Crystal & Symmetry & Method & Refractive index & Birefringence \\
\hline
Nd$_2$CuSbSe$_5$ & #62 & r²SCAN, of the electrons alone, at long wavelengths & 3.741 & 0.445 \\